SnGeSi (space group Imm2) was studied in r²SCAN, where its electronic density of states near the Fermi level (within about 0.2 eV) equals 0.049 states/eV per atom.

Within WC, a (100) film of Pd2Ni3 (about 7 Å thick ({211} on the underlying cubic axes), with Au for the outermost Pd) is found to have a calculated electronic band gap of 0.00 eV.